Computed values

At the DFT-PBEsol level, intermetallic Y3CuZn2Al3 [P-62m, no. 189] shows a lowest zone-center optical phonon frequency (negative if imaginary) of 114.5 cm^-1, a phonon resistivity ρph perpendicular to c at T = 300 K of 64.35 μΩ cm, a phonon-limited electrical resistivity ρc at 300 K of 53.07 μΩ cm, a λe-ph of 0.395 and a mean free path of electrons at 300 K of 4.492 nm.

According to DFT-r2SCAN, NaCuHgSnSe4 [I-4, no. 82] ((110)-plane biaxial strain: +2.4%) has a lowest zone-center optical phonon frequency (negative if imaginary) of 32.16 cm^-1.

According to DFT-PBEsol, wurtzite zinc telluride [P63mc, no. 186] (+3% equibiaxial strain in (11-20), other strain components zero) has a lowest zone-center optical phonon frequency (negative if imaginary) of 43.49 cm^-1.

According to DFT-HSE06, CsCl-type rhodium aluminide ((111)-plane biaxial strain: +2%) has a lowest zone-center optical phonon frequency (negative if imaginary) of 250.2 cm^-1.

According to r2SCAN+rVV10, MoS2 [P-6m2] has a lowest zone-center optical phonon frequency (negative if imaginary) of 283.6 cm^-1.

At the DFT-PBEsol level, NaKSeS [P3m1, no. 156] shows a lowest zone-center optical phonon frequency (negative if imaginary) of 37.96 cm^-1, an average electronic part of the relative permittivity of 4.806 and a zero-frequency electronic refractive index (directional average) of 2.192.

According to PBEsol+D3(BJ), potassium indium chloride (KInCl2) [R-3m, no. 166] (remark: doubtful: it relaxed to a cell whose proportions differ from the given one's by over 8%) has a lowest zone-center optical phonon frequency (negative if imaginary) of -67.36 cm^-1.

According to DFT-PBEsol, lithium lead phosphide (LiPbP) [P4/nmm, no. 129] has a lowest zone-center optical phonon frequency (negative if imaginary) of 50.58 cm^-1, a κl,avg (300 K) of 1.519 W/mK, a c-axis lattice thermal conductivity at 300 K of 1.505 W/mK and an average κL at 300 K (isotopically pure) of 1.524 W/mK.